Computed values

r2SCAN ΔSCF on r2SCAN+rVV10 geometries predicts that a surface Hf atom (bonded to 4 F and 4 O; 2.2 Å below the adsorbate-free surface's top heavy atom) beside intact adsorbed PH3 on fluorinated m-HfO2(-111) slab with 18.3 F atoms per nm² of surface (coverage 0.76 per nm²) (remark: its lab check passed, but had no case like this; the surface is metastable, as it has a lower form; its calibration, in a metal, may not carry over; a bond of the surface opens; less sure for a transition metal in a compound) has a Hf 4f7/2 binding energy (referenced to the vacuum level of the adsorbate-free surface, calibrated to one measured line) of 24.81 eV.